First-principles data

When the initial uptake of tetrakis(dimethylamido)hafnium after the inhibitor trimethoxy(propyl)silane (100 Pa; a layer with a one-molecule gap in each cell wherever it stays) on pristine W(110) compared to a-Ta₂O₅ with a surface OH density of 4.7 per nm² (precursor pressure of 10 Pa) is calculated with transition-state theory on r²SCAN+rVV10 (no better than guessing on published processes) (remark: this method missed its lab check on sticking probabilities; first steps on ideal surfaces, not a film's selectivity; one patch of a glass that a learned potential made; the slab has a lower form; this approach missed its lab check on selectivity; uptake on Ta2O5 may be too high), the log10 of the uptake rate on W(110) over that on Ta2O5 (150 °C) is 0.0.